CoPdSn2 (P-3m1) by PET-OMat-S (machine-learned potential) → Hill-averaged shear modulus GH 42.21 GPa, isotropic Young's modulus in the Voigt–Reuss–Hill (VRH) scheme 112.2 GPa, elastic stiffness constant C11 144.5 GPa, elastic stiffness constant C12 98.77 GPa, elastic stiffness constant C13 78.08 GPa, elastic stiffness constant C33 183.7 GPa
Ti5In4Ga (P4/mmm), +3% uniaxial strain along [110] by optB86b-vdW → density of states within about 0.2 eV of the Fermi energy 0.858 states/eV per atom
K2CaCl4 (I4/mmm) by MS-B86bl → formation energy per atom -2.1 eV/atom
Pd4Ag3Al (I4/mmm) by DFT (PBEsol) (remark: without LO-TO splitting) → highest Γ-point phonon frequency 248 1/cm
Zr2CoPtCu2Sn2 (P-4m2) by HSE06 hybrid DFT (remark: without LO-TO splitting) → highest Γ-point phonon frequency 225 1/cm
Rb2CuNiCl6 (P-3m1) by PBEsol+SOC → magnetic moment 0.3 Bohr magnetons per atom
Zr2V2SiGe (I4mm) by GAM → mean atomic volume 16 Å³ per atom
Pb3CdSe2Te2 (R-3m) by GFN1-xTB (tight binding) → mean atomic volume 28 Å³ per atom
Y3TiO6 (R3) by r2SCAN meta-GGA → computed bandgap energy 0.6 eV
Au5Zn4Ge (P4/mmm), at a pressure of 16 GPa by HISS → density of states within about 0.2 eV of the Fermi energy 0.178 states/eV per atom
Hf2TaC2N (Imm2) by r2SCAN meta-GGA → ρ_calc 13.58 g cm⁻³, average nearest-neighbor distance 2.242 Å, unit cell dimension a 3.223 Å, lattice constant b 4.519 Å, unit-cell parameter c 9.673 Å, mean Ta-site bond distance (CN = 6) 2.261 Å
ZrTi2VC4 (C2/m), -3.6% biaxial strain in the (001) plane, other dimensions held by DFT-LDA (remark: doubtful: the average over energy may be far from the value at the Fermi level itself, and can even change the other way) → density of states within about 0.2 eV of the Fermi energy 0.269 states/eV per atom